Simulation summary

When a neutral silver antisite on the arsenic site (4-fold site) in Ba2Ag4BiAs3 (space group P-4m2) (cell size N_atoms = 30) is calculated with r2SCAN+SOC, the DOS within ~0.4 eV of EF is 0.264 states/eV per atom.

When Ti2Pt2Pd (space group P4/mbm) is calculated with SCAN+rVV10, the DOS within ~0.4 eV of EF is 0.564 states/eV per atom.

We ran GGA-PBEsol on Ta5B2P (space group Fmmm) and found that its DOS within ~0.4 eV of EF is 0.218 states/eV per atom.

When Ga substituting for Si (site 4 of 6) in Si2CGe (space group Cm) (5.56% Ga) is calculated with DFT-LDA, the DOS within ~0.4 eV of EF is 0.127 states/eV per atom.

We ran vdW-DF-cx on a neutral Ga-on-Al antisite in Mg6GaAl (space group P4/mmm) (64-atom cell) (remark: doubtful) and found that its DOS within ~0.4 eV of EF is 0.378 states/eV per atom.

When Ca5GaGe2 (space group I4/mcm) is calculated with rMS-RPBEl (remark: doubtful: the average over energy may be far from the value at the Fermi level itself, and can even change the other way), the DOS within ~0.4 eV of EF is 0.598 states/eV per atom.

When YSc5P6 (space group C2/m) is calculated with r²SCAN, the DOS within ~0.4 eV of EF is 0.110 states/eV per atom.

We ran SCAN+rVV10 on cadmium replacing indium (12-fold site) in YAgIn5 (space group P4/mmm) (1 of 20 replaced) and found that its DOS within ~0.4 eV of EF is 0.378 states/eV per atom.

We ran r²SCAN on Ti substituting for Cr (site 2 of 2) in Cu2Cr3TaS8 (space group P2/m) (1 in 6) (remark: not the ground state) and found that its DOS within ~0.4 eV of EF is 0.197 states/eV per atom, its spin polarisation near the Fermi level is -66.16 %, its total spin moment per cell is 14 μB and its largest single-site spin moment (m_max) is 2.866 μB.

When a neutral interstitial nitrogen atom in MoIr6Rh (space group P-6m2) (cell size N_atoms = 24) is calculated with r2SCAN+SOC, the DOS within ~0.4 eV of EF is 0.873 states/eV per atom.

We ran r2SCAN+SOC on cadmium replacing indium in Yb2Pd2In (space group P4/mbm) (1 of 6 replaced) (remark: doubtful: the average over energy may be far from the value at the Fermi level itself, and can even change the other way) and found that its DOS within ~0.4 eV of EF is 4.044 states/eV per atom.

We ran r2SCAN+SOC on zirconium replacing niobium in TiNbV4 (space group F-43m) (1 of 4 replaced) and found that its DOS within ~0.4 eV of EF is 1.729 states/eV per atom.

We ran r2SCAN+rVV10 on a neutral Y vacancy in YHfNi2Al4 (space group Amm2) (32-atom cell) and found that its DOS within ~0.4 eV of EF is 0.422 states/eV per atom.

When Ti2Pt9Zn (space group P4/mmm) is calculated with HSE, the DOS within ~0.4 eV of EF is 0.410 states/eV per atom.

We ran r2SCAN+SOC on a neutral Y vacancy (14-fold site) in Y5AgCu2 (space group I4/mcm) (32-atom cell) and found that its DOS within ~0.4 eV of EF is 1.094 states/eV per atom.

We ran r²SCAN on a neutral vacancy on the indium sublattice (site 1 of 2) in In3GaN2As2 (space group Amm2) (cell size N_atoms = 32) and found that its DOS within ~0.4 eV of EF is 0.279 states/eV per atom.

We ran r²SCAN on In6Se3S5 (space group R3m) and found that its DOS within ~0.4 eV of EF is 0.323 states/eV per atom.

When a neutral vacancy on the silver sublattice (5-fold site) in Sr2Ag3InGa4 (space group P-4m2) (cell size N_atoms = 30) is calculated with r2SCAN+SOC, the DOS within ~0.4 eV of EF is 0.455 states/eV per atom.

We ran r²SCAN on a neutral vacancy on the copper sublattice in Pt4AuCu (space group P4/mmm) (cell size N_atoms = 24) and found that its DOS within ~0.4 eV of EF is 1.080 states/eV per atom.

We ran r²SCAN on Sc8Te (space group P-62m) and found that its DOS within ~0.4 eV of EF is 1.036 states/eV per atom.

We ran optB86b-vdW on Mg2LaZn4 (space group I4/mmm) and found that its DOS within ~0.4 eV of EF is 0.488 states/eV per atom.

We ran r²SCAN on PtPd3Se8 (space group C2/m) and found that its DOS within ~0.4 eV of EF is 0.341 states/eV per atom.

When a neutral vacancy on the germanium sublattice in Sc3Ir3Ge2Si (space group P31m) (cell size N_atoms = 27) is calculated with HSE, the DOS within ~0.4 eV of EF is 0.358 states/eV per atom.

When substitutional cadmium (site 1 of 2) in Zn (space group R-3m) (16.7% Cd doping) is calculated with AM05, the DOS within ~0.4 eV of EF is 0.270 states/eV per atom.

When arsenic replacing bismuth in Zr6BiSb (space group Pm-3) (1 of 4 replaced) is calculated with GGA-PBEsol, the DOS within ~0.4 eV of EF is 1.273 states/eV per atom.

We ran GGA-PBEsol on tungsten replacing iridium (site 1 of 2) in TaIr (space group Pmma) (8.33% W doping) and found that its DOS within ~0.4 eV of EF is 0.778 states/eV per atom.

When Ni3Zn2B (space group C2/m) is calculated with MS-B86bl, the DOS within ~0.4 eV of EF is 0.404 states/eV per atom.

When Ti6InBi (space group Amm2) is calculated with HISS, the DOS within ~0.4 eV of EF is 0.814 states/eV per atom.

When a neutral silicon antisite on the carbon site (site 2 of 7) in GeSi7C7Sn (space group Cm) (cell size N_atoms = 48) is calculated with GGA-PBEsol, the DOS within ~0.4 eV of EF is 0.084 states/eV per atom.

When ZrRhAu (space group I4mm) is calculated with r²SCAN, the DOS within ~0.4 eV of EF is 0.539 states/eV per atom.

We ran r²SCAN on As substituting for Pb (9-fold site) in Sr5Pb3F (space group Fmmm) (1 in 12) and found that its DOS within ~0.4 eV of EF is 0.503 states/eV per atom.

We ran DFT-LDA on TaRhSi (space group Pnma) and found that its DOS within ~0.4 eV of EF is 0.354 states/eV per atom.